Simulation summary

When a C atom (in C6H17HfN2O; bonded to 2 H, N and C; one of 2 alike) of the adsorbed product of the step O-Hf(NEtMe)3* + H2O → O-Hf(NEtMe)2(OH)* + HNEtMe (earlier: Hf(NEtMe)4 binds at O-H and loses NEtMe as HNEtMe) on OH-terminated α-cristobalite SiO₂(101) bearing 4.9 single Si–OH groups per square nanometer (surface coverage 0.61 nm⁻²) is calculated with r2SCAN+rVV10 (remark: the product may have lower forms), the bond length C-H is 1.10 Å, the bond length C-N is 1.46 Å, the bond length C-C is 1.53 Å and the height above the adsorbate-free surface's top heavy atom is 2.0 Å.